Computed values

Bi₂Sb₄S₃Te₆ in Cm was studied in HSE06+D3, where its mean layer spacing equals 10.19 Å.
Nb₂Mo₃S₇Se₃ in Cm was studied in r2SCAN+D3(BJ), where its mean layer spacing equals 6.173 Å.
Bi3SbGa2Te9 in Cm was studied in r2SCAN+rVV10, where its mean layer spacing equals 10.66 Å.
Within r2SCAN+rVV10, CrSeI in P21/m is found to have a mean layer spacing of 6.489 Å.
SnPtS₂Se₂ in C2/m was studied in HSE06+D3, where its mean layer spacing equals 5.796 Å.
Within r2SCAN+D3(BJ), InGa2TeSe2 in Cm is found to have a mean layer spacing of 8.382 Å.
ZrTeS₄ in C2/m was studied in HSE06+D3, where its mean layer spacing equals 5.989 Å.
Within HSE06+D3, SnI₂O₆F₂ in P2₁ is found to have a mean layer spacing of 5.050 Å.
Within r2SCAN+D3(BJ), hafnium tantalum niobium sulfide (HfTaNb₂S₈) in C2/m is found to have a mean layer spacing of 5.884 Å.
Within HSE06+D3, titanium chloride (TiCl₂) in C2/m is found to have a mean layer spacing of 6.394 Å.
Within r2SCAN+D3(BJ), Hf₂Ti₂Se₅Te₃ in Pm is found to have a mean layer spacing of 6.460 Å.
Within rVV10, In₂SSeTe in Cm is found to have a mean layer spacing of 9.767 Å.